Computed values

permingeatite (Cu$_{3}$SbSe$_{4}$) | GAM | DOS near E$_{F}$ (about ±0.4 eV): 0.357 states/eV per atom